Calculated properties

ZrTaAlC (P63mc)
functional: AM05
electronic density of states near the Fermi level (within about 0.4 eV): 0.322 states/eV per atom

Ni4PtFe3 (No. 47), neutral vacancy on the platinum sublattice (VPt), 32-atom cell
functional: r2SCAN
mean outward displacement of first-shell atoms from the defect site: -0.053 Å
maximum change in position of a host atom: 0.123 Å

Cs2SnSb2 (C2/c), Si substituting for Sb, 1 in 12
functional: r2SCAN+rVV10
remark: doubtful: it includes the strain energy of another functional's geometry
ΔE_sub: 1.6 eV

ordered InAs0.5Sb0.5 (No. 1), germanium-on-antimony substitution (GeSb) (site 1 of 2), 1 in 8
functional: HSE06
calculated gap between the highest occupied and lowest unoccupied levels: 0.000 eV